Calculated properties

Within r²SCAN, tetragonal Nb₄CoSi [P4/mcc] is found to have a ΔE_f of -0.35 eV atom⁻¹.
Within r²SCAN+U, monoclinic Li₂MnSn₃O₈ [P2₁/c] is found to have a largest atomic magnetic moment of 4.11 μB, a μ_0M of 0.00 T and an energy of the lowest non-ferromagnetic order relative to the ferromagnetic state of -17 meV per magnetic atom.
Within r²SCAN+rVV10, tetragonal CsGa₃As₂S₂ [I4̄m2] is found to have a ρ of 4.74 g/cm³ and a crystal binding energy relative to isolated atoms of 3.56 eV atom⁻¹.
Ba2La2Cu4O9 [P4mm] was studied in r²SCAN, where its ΔE_f equals -2.12 eV atom⁻¹.
LaNi2H7 [Amm2] was studied in r²SCAN, where its ΔE_f equals -0.33 eV atom⁻¹.
cubic CuS [Fm3̄m] was studied in GGA-PBE, where its ΔE_f equals -0.08 eV atom⁻¹. As measured, CuS (P63/mmc) has a formation enthalpy of -53.1 kJ/mol (298 K).
zinc-blende MnS was studied in r²SCAN, where its largest atomic magnetic moment equals 4.12 μB, its μ_0M equals 0.00 T and its energy of the lowest non-ferromagnetic order relative to the ferromagnetic state equals -195 meV per magnetic atom. Experiment gives MnS (F-43m) an ordered moment of 5 μB (β, zinc blende, for Mn).
tetragonal K₂LiYBi₂ [P4̄m2] was studied in HSE, where its theoretical band gap equals 1.78 eV.
Within r²SCAN, hexagonal La₃MgBi₅ [P6₃/mcm] is found to have a net magnetic moment μ of 0.00 μB per atom.
Within GGA-PBE, tetragonal Mn₂IrPt [I4/mmm] is found to have a ΔE_f of -0.34 eV atom⁻¹.
Na3ScO3 [C2/m] was studied in r²SCAN, where its ρ equals 2.24 g/cm³, its formation energy with respect to competing phases equals 194 meV atom⁻¹ and its crystal binding energy relative to isolated atoms equals 4.42 eV atom⁻¹.
Within r²SCAN, monoclinic Na₆Mn₅Te₈ [C2] is found to have a theoretical band gap of 1.88 eV.
Within r²SCAN+U, CoFeF8 [P-1] is found to have a ρ of 3.58 g/cm³.
Within r²SCAN, tetragonal Sr₃FeRu₂O₉ [P4/mmm] is found to have a net magnetic moment μ of 0.62 μB per atom.
cubic Sr₂CaTeO₆ [Fm3̄m] was studied in HSE, where its theoretical smallest direct gap equals 5.32 eV.
Within r²SCAN, trigonal YRh₂O₆ [P3̄1m] (remark: the magnetic order is undecided) is found to have a net magnetic moment μ of 0.00 μB per atom.
Mn2Co3NiSi2 [P-4m2] was studied in r²SCAN, where its atomic volume equals 11.1 A^3/atom.
Within HSE, CdZn2F6 [R-3] is found to have a theoretical band gap of 5.91 eV.
(H3O)Cl3 [Cm] was studied in rev-vdW-DF2, where its ΔE_f equals -0.70 eV atom⁻¹.
Within r²SCAN+rVV10, triclinic Mn(OH)₃ [P1] is found to have a largest atomic magnetic moment of 3.36 μB, a μ_0M of 0.90 T and a modulus of the electron spin polarization P(E_F) of 100 %.
Within r²SCAN+rVV10, CsLiMgI4 [I222] is found to have a ρ of 3.69 g/cm³, a formation energy with respect to competing phases of 29 meV atom⁻¹ and a crystal binding energy relative to isolated atoms of 2.85 eV atom⁻¹.
Within r²SCAN, orthorhombic IrF₇ [Aea2] is found to have a theoretical band gap of 1.20 eV.
Ag3Co(CN)6 [C2/m] was studied in GGA-PBEsol, where its ρ equals 3.44 g/cm³.
Within r²SCAN, hexagonal SrAlSnH [P6₃mc] is found to have a net magnetic moment μ of 0.00 μB per atom.
Within r²SCAN, hexagonal Ti₅P₃ [P6₃/mcm] is found to have a ρ of 4.77 g/cm³, a formation energy with respect to competing phases of 33 meV atom⁻¹, a crystal binding energy relative to isolated atoms of 5.40 eV atom⁻¹ and an electronic DOS g(E_F) of 0.87 per eV per atom. Measurements on it find a density of 4.69 g/cm³ (crystal or theoretical maximum density).
tetragonal CsIr₂SiAs [I4mm] was studied in r²SCAN, where its ρ equals 8.48 g/cm³, its crystal binding energy relative to isolated atoms equals 5.06 eV atom⁻¹ and its electronic DOS g(E_F) equals 0.22 per eV per atom.
Sc8Rh7 [Pm-3m] was studied in GGA-PBE, where its net magnetic moment μ equals 0.00 μB per atom.
Within GGA-PBE, cubic LuRu [Pm3̄m] is found to have a net magnetic moment μ of 0.00 μB per atom.
Within r²SCAN, monoclinic LuMg₂TaN₄ [C2] is found to have a net magnetic moment μ of 0.00 μB per atom.
Au(AsF6)F2 [P-1] was studied in r²SCAN+rVV10, where its ΔE_f equals -1.78 eV atom⁻¹.
Within r²SCAN+rVV10, monoclinic Ca₂CrSiN₄ [C2] is found to have a ΔE_f of -1.21 eV atom⁻¹.
Within r²SCAN, tetragonal KAcPd₂O₄ [P4/mmm] is found to have a ΔE_f of -1.74 eV atom⁻¹.